First-principles data

r²SCAN+U run on YbFe2O4 (C2/m, #12) finished: ratio of absorption cross-section to particle volume for a small sphere suspended in water at wavelengths of 400 to 700 nm = 4.0 μm²/μm³, ratio of absorption cross-section to particle volume for a small sphere suspended in water at wavelengths of 700 to 1350 nm = 7.1 μm²/μm³
r²SCAN+rVV10 shifted to the HSE06 gap run on NaCuI2Br6 (P-1) finished: principal refractive index at 589 nm (23° from b) = 1.73, 589 nm refractive index for polarization 55° off the c-axis = 1.71, n (λ = 589 nm, E at 34° to a) = 2.60
r²SCAN run on NiPt3 (Cmmm, #65) finished: Fermi-level DOS including spin-orbit effects = 0.90 per eV per atom, cohesive energy per atom with spin-orbit coupling (SOC) = 5.08 eV atom⁻¹
r²SCAN run on VCo2Zn (Fm-3m, #225) finished: perceptual lightness L* = 82, a* value = -1, color parameter b* = -6, metric chroma C*ab = 6
r²SCAN run on Co2IrGa3 (P4/mmm, #123) finished: ε″ (interband, 0.5 eV) = 34, ε″ (interband, 0.75 eV) = 31, ε″ (interband, 1 eV) = 21, ε″ (interband, 1.25 eV) = 18, ε″ (interband, 1.5 eV) = 18, ε″ (interband, 2 eV) = 17
r²SCAN run on Ce2HfTaN5 (Cmc21) finished: largest spin magnetic moment in an atom-centered sphere = 0.79 Bohr magnetons, average spin splitting within 1 eV below the valence band maximum = 0.007 eV, mean spin splitting ⟨ΔEs⟩ of the empty bands (lowest 1 eV) = 0.012 eV, highest degree of spin polarisation of an electric current = 40 %
r²SCAN+rVV10 run on C20H24 (R-3, #148) finished: calculated band gap = 4.62 eV
r²SCAN run on ZrCo2Ga3 (Cmcm, #63) finished: average Bader charge of Zr = 1.47 e, average Bader charge of Co = -0.61 e, average Bader charge of Ga = -0.09 e